Calculated properties

Crystal  System  Method  Remark  Result
amorphous indium gallium zinc oxide with an atomic ratio of In:Ga:Zn = 1:3:2  Zn atom (bonded to 4 O; 3.73 Å from the defect) at an O vacancy holding one H (charge -1; as H on metal; the missing O was bonded to 2 Ga and 1 Zn; nearest metals Zn at 1.2 Å, Ga at 1.8 Å, Ga at 2.2 Å, Zn at 3.1 Å and Zn at 3.6 Å)  r²SCAN  such values missed their lab check; a learned potential made the glass; metals trap two of the electrons, and in HSE06 such forms are almost never as stable as charge +1; includes a lasting rearrangement of the glass; the sign means little, as η is near 1  C_Q(⁶⁷Zn) -22.5 MHz; EFG tensor asymmetry 0.98
reaction MoCp(CO)2(NO)(g) + 2 O2(g) → Mo(s) + 7 CO(g) + 5/2 H2(g) + 1/2 N2(g)  -  r2SCAN+rVV10//rev-vdW-DF2  this method missed its lab check, putting depositions too far uphill  reaction energy (electronic) -0.89 eV; Gibbs free energy change at 200 °C for gaseous reactants and products each at 1 bar -6.57 eV; Gibbs free energy change at 300 °C for gaseous reactants and products each at 1 bar -7.58 eV; Gibbs free energy change at 400 °C for gaseous reactants and products each at 1 bar -8.60 eV
gas-phase dissociative ionization e⁻ + AlMe3(NMe3) → AlMe2(NMe3)⁺ + CH3 + 2 e⁻  -  ωB97M-V//ωB97X-D3(BJ)  not checked against measurements  thermochemical threshold E_th(0 K) 8.32 eV
tetragonal BaTiO₃  Zr_{Ba} defect  DD-RSH-CAM  the perfect host is probably unstable at 0 K  minimum Zr–O interatomic distance in charge state +2 2.01 Å; Zr off-site displacement, q = +2 0.86 Å; minimum Zr–O interatomic distance in charge state +1 2.00 Å; Zr off-site displacement, q = +1 0.85 Å